Simulation summary

1. amorphous InGaZnO4, O atom (bonded to 2 In, 1 Ga and 1 Zn; 2.90 Å from the defect) at an O vacancy (charge 0; the missing O was bonded to 3 In and 1 Ga; nearest metals In at 1.5 Å, In at 2.1 Å, Ga at 2.5 Å, In at 2.8 Å and Ga at 3.5 Å): DFT-r2SCAN (remark: not checked against measurements; a learned potential made the glass; with the core hole its sign may differ) O 1s XPS binding energy shift (initial-state approximation) referenced to the mean of all O sites in the defect-free film 0.17 eV, O 1s binding energy shift in the initial-state approximation, relative to the same atom without the defect -0.04 eV